First-principles data

DFT-PBEsol predicts that the band of the Ge-O stretch of OH bonded to Ge (one mode per cell) at the reacting site before the step Ge-O-H* + HfCl4 → Ge-O-HfCl3* + HCl (earlier: GeCl4 binds at O-H and loses Cl as HCl, then H2O replaces the grafted group's Cl with OH, releasing HCl (three times)) on α-cristobalite SiO2(101) with a single-silanol density of 4.9 nm⁻² (simulation cell of 1.6 nm²) (remark: not checked against measurements; rough, from few k-points) has an infrared intensity (per cell, summed over both in-plane directions) of 15 km/mol. DFT-PBEsol predicts that the band of the Ge-H stretch of GeH bonded to Ge and two Si (one mode per cell) at the reacting site after the step SiH3CH3(g) → SiH2CH3* + H* (at two bonded surface atoms (bare Ge and bare Ge)) on otherwise H-covered Si(110) (1.3 nm² cell) (remark: not checked against measurements; the product may have lower forms; rough, from few k-points) has an infrared intensity (per cell, summed over both in-plane directions) of 130 km/mol. rev-vdW-DF2 predicts that the band of the antisymmetric deformation of CH3 bonded to C (mixed with the scissor of CH2 bonded to two C; 2 modes per cell) at the reacting site after the step O-H* + Si(nPr)Cl3 → O-Si(nPr)Cl2* + HCl on hydroxylated m-HfO2(-111) surface (OH coverage: 2.3 nm⁻² terminal, 2.3 nm⁻² bridging) (simulation cell of 1.3 nm²) (remark: not checked against measurements; the product may have lower forms) has an infrared intensity (per cell, field normal to the surface) of 0.7 km/mol. r2SCAN+rVV10 predicts that the band of the bend of NH bonded to two Mo and N (the lower in wavenumber of 2 such; one mode per cell) at the reacting site after the step N2H4 → NHNH2* + H* (N2H4 dissociates at a bond to H) on Mo(110)-(2×1)-O with O in threefold hollows at half-monolayer coverage (simulation cell of 1.1 nm²) (remark: not checked against measurements; the product may have lower forms) has an infrared intensity (per cell, field normal to the surface) of 0.0 km/mol.